Computed values

Sr₆Sb₂PSe (P2₁/c) | r2SCAN+rVV10 | volume per atom: 36.1 Å^3/atom
Ir₃NiLa₂Ge₄ (P4̄m2) | r2SCAN | volume per atom: 18.5 Å^3/atom
InMoNb₂ (P4/mmm) | r2SCAN | volume per atom: 18.2 Å^3/atom
Au₈Mg₂Ca (C2/m) | r2SCAN | volume per atom: 18.2 Å^3/atom
Cs2MnCl4F2 (I4/mmm) | r2SCAN+U+rVV10 | volume per atom: 26.3 Å^3/atom
ordered K₁.₅Na₀.₅TlI₃ (C2/m) | r2SCAN+rVV10 | volume per atom: 41.1 Å^3/atom
RuMn₈Mo₃ (P3m1) | r2SCAN | volume per atom: 13.2 Å^3/atom
Rb₂Pu₃O₁₄Se₂ (P1̄) | r2SCAN | volume per atom: 17.9 Å^3/atom
RbK4CuAs2 (P63/mmc) | r2SCAN+rVV10 | volume per atom: 33.2 Å^3/atom
Cs₂SiSeS₂ (C2/m) | r2SCAN+rVV10 | volume per atom: 34.1 Å^3/atom
La8IrPt3Te4 (R-3m) | r2SCAN+rVV10 | volume per atom: 30.6 Å^3/atom
Mg3CuAg4 (I4/mmm) | r2SCAN | volume per atom: 16.9 Å^3/atom
InZn₃Hf₄ (Pmmm) | r2SCAN | volume per atom: 18.7 Å^3/atom
PuO₄C (P6₃/mmc) | r2SCAN+U | volume per atom: 14.9 Å^3/atom
Np₄LiO₁₂ (P1̄) | r2SCAN+U | volume per atom: 15.4 Å^3/atom
In₅Rh₄Ni (P4/mmm) | r2SCAN | volume per atom: 16.2 Å^3/atom